substitutional Sb on the Ni site in amorphous Ni$_{60}$Nb$_{40}$, site average by r2SCAN meta-GGA (remark: a learned potential made the glass) -> Bader charge of Sb -0.53 e, Bader volume of Sb 20.1 Å³, magnetic moment of Sb 0 μB, distance from Sb to its nearest atom 2.47 Å
α-cristobalite SiO2(101) with 4.9 single silanols per nm², Sb atom (in C6H18ClSb2Si2; bonded to Cl and Sb, and to O of the surface) of the adsorbed product of the step O-SbCl2* + Sb(SiMe3)3 → O-SbCl(Sb(SiMe3)2)* + SiMe3Cl (earlier: SbCl3 binds at O-H and loses Cl as HCl), coverage 0.61 per nm² by r2SCAN on r2SCAN+rVV10 geometries (remark: the product may have lower forms) -> Bader charge of Sb (ground state) 1.32 e
substitutional Sb on the W site in amorphous Ta$_{40}$W$_{35}$Si$_{25}$, site average by r2SCAN meta-GGA (remark: a learned potential made the glass) -> Bader charge of Sb -0.56 e, Bader volume of Sb 20.2 Å³, magnetic moment of Sb 0 μB, distance from Sb to its nearest atom 2.60 Å